Simulation summary

Crystal; Case; Theory; Remark; Greatest force pulling the Cu back [eV/Å]; Rise of the Cu at the greatest force [Å]; Angle of its flight from the normal (as the Cu comes clear) [degrees]; Kinetic energy of its lateral motion (as the Cu comes clear) [eV]; Kinetic energy of the slab (as the Cu comes clear) [eV]; Largest displacement in the slab (as the Cu comes clear) [Å]
clean Cu(100); recoil ejection of Cu from the surface, Cu recoil of 6.872 eV, one trajectory, polar 25° from the outward normal, azimuth random among open directions, the Cu being the highest atom with 8 bonds to surface Cu atoms, 1.01 nm² cell, 0 K; r²SCAN molecular dynamics; may be off, as the trajectory didn't conserve energy well; 1.59; 2.35; 57; 1.51; 0.22; 0.31